{"compound": "Ni2PtSi (nickel platinum silicide)", "space_group": "I4/mcm", "method": "r2SCAN meta-GGA", "reflectivity for light of wavelength 450 nm [%]": 54, "reflectivity for light of wavelength 550 nm [%]": 60, "reflectivity for light of wavelength 633 nm [%]": 62, "reflectivity for light of wavelength 650 nm [%]": 61}
{"compound": "Ba-Cu-Zn compound BaCuZn", "space_group": "P63/mmc", "method": "r2SCAN meta-GGA", "reflectivity for light of wavelength 450 nm [%]": 54, "reflectivity for light of wavelength 550 nm [%]": 64, "reflectivity for light of wavelength 633 nm [%]": 70, "reflectivity for light of wavelength 650 nm [%]": 70}
{"compound": "Zr-Ir-Sn compound Zr3Ir2Sn3", "space_group": "P-62m", "method": "r2SCAN meta-GGA", "reflectivity for light of wavelength 450 nm [%]": 52, "reflectivity for light of wavelength 550 nm [%]": 53, "reflectivity for light of wavelength 633 nm [%]": 53, "reflectivity for light of wavelength 650 nm [%]": 55}
{"compound": "Sr-Pd-Ag-Al compound Sr2Pd3AgAl4", "space_group": "P-4m2", "method": "r2SCAN meta-GGA", "reflectivity for light of wavelength 450 nm [%]": 65, "reflectivity for light of wavelength 550 nm [%]": 73, "reflectivity for light of wavelength 633 nm [%]": 71, "reflectivity for light of wavelength 650 nm [%]": 71}